At the r²SCAN level, Zn2Si2P3As in C2 shows a mean distance from Zn to its 4 nearest neighbours of 2.384 Å.

According to r²SCAN, ordered Mg0.25Zn0.75S0.5Se0.25Te0.25 in No. 6 has a mean distance from Zn to its 4 nearest neighbours of 2.458 Å and a mean distance from Mg to its 4 nearest neighbours of 2.554 Å.

At the r²SCAN level, ordered Mg0.8Zn0.2S0.4Se0.2Te0.4 in No. 8 shows a mean distance from Zn to its 4 nearest neighbours of 2.474 Å and a mean distance from Mg to its 4 nearest neighbours of 2.626 Å.

At the r²SCAN level, ordered Zn0.5Hg0.5Se in No. 65 shows a mean distance from Zn to its 4 nearest neighbours of 2.470 Å.

According to r²SCAN, ordered Zn0.75Hg0.25Se in No. 8 has a mean distance from Zn to its 4 nearest neighbours of 2.473 Å and a mean distance from Hg to its 4 nearest neighbours of 2.631 Å.

According to HSE06, ordered Zn0.75Cd0.25AsP in No. 1 has a mean distance from Zn to its 4 nearest neighbours of 2.525 Å.

At the r²SCAN level, MgZn2Hg3S5Se in No. 8 shows a mean distance from Zn to its 4 nearest neighbours of 2.368 Å and a mean distance from Hg to its 4 nearest neighbours of 2.576 Å.

According to r²SCAN, Mg2Zn3S2SeTe2 in Cm has a mean distance from Zn to its 4 nearest neighbours of 2.494 Å and a mean distance from Mg to its 4 nearest neighbours of 2.618 Å.

At the HSE06 level, ordered Zn0.25Cd0.75AsP in No. 1 shows a mean distance from Zn to its 4 nearest neighbours of 2.542 Å.

At the HSE06 level, ordered Zn0.75Hg0.25S0.75Se0.25 in No. 6 shows a mean distance from Zn to its 4 nearest neighbours of 2.395 Å.

According to r²SCAN, ordered NaMg0.5Zn0.5BN2 in No. 21 has a mean distance from Zn to its 4 nearest neighbours of 2.181 Å.

At the r²SCAN level, Mg3Zn3SSe2Te3 in Pm shows a mean distance from Zn to its 4 nearest neighbours of 2.555 Å and a mean distance from Mg to its 4 nearest neighbours of 2.653 Å.

According to r²SCAN, ordered ZnS0.4Se0.2Te0.4 in No. 8 has a mean distance from Zn to its 4 nearest neighbours of 2.488 Å.

At the HSE06 level, HgZn2Se3 in No. 9 shows a mean distance from Zn to its 4 nearest neighbours of 2.477 Å.

According to r²SCAN, MgHg2BeZn2S6 in Cm has a mean distance from Zn to its 4 nearest neighbours of 2.330 Å and a mean distance from Be to its 4 nearest neighbours of 2.184 Å.

According to HSE06, Zn5CdS4Te2 in Cm has a mean distance from Zn to its 4 nearest neighbours of 2.461 Å and a mean distance from Cd to its 4 nearest neighbours of 2.645 Å.

According to HSE06, ordered Zn0.25Cd0.75S0.25Se0.5Te0.25 in No. 8 has a mean distance from Zn to its 4 nearest neighbours of 2.510 Å and a mean distance from Cd to its 4 nearest neighbours of 2.675 Å.

At the HSE06 level, Cd4ZnHgSe6 in No. 1 shows a mean distance from Zn to its 4 nearest neighbours of 2.494 Å.

According to r²SCAN, MgZn2Hg3Se4Te2 in Cm has a mean distance from Zn to its 4 nearest neighbours of 2.550 Å and a mean distance from Hg to its 4 nearest neighbours of 2.734 Å.

According to HSE06, ordered Mg0.25Hg0.25Zn0.5Te in No. 8 has a mean distance from Zn to its 4 nearest neighbours of 2.685 Å.

According to r²SCAN, ordered Zn0.75Hg0.25S0.25Se0.5Te0.25 in No. 25 has a mean distance from Zn to its 4 nearest neighbours of 2.498 Å.

At the HSE06 level, ordered Cd0.2Mg0.2Zn0.6S0.2Te0.8 in No. 8 shows a mean distance from Zn to its 4 nearest neighbours of 2.616 Å and a mean distance from Mg to its 4 nearest neighbours of 2.767 Å.

According to r²SCAN, ordered Mg0.25Zn0.5Cd0.25Te in No. 6 has a mean distance from Zn to its 4 nearest neighbours of 2.686 Å and a mean distance from Cd to its 4 nearest neighbours of 2.806 Å.

At the HSE06 level, ordered Cd0.2Mg0.4Zn0.4S0.2Te0.8 in No. 8 shows a mean distance from Zn to its 4 nearest neighbours of 2.631 Å and a mean distance from Mg to its 4 nearest neighbours of 2.739 Å.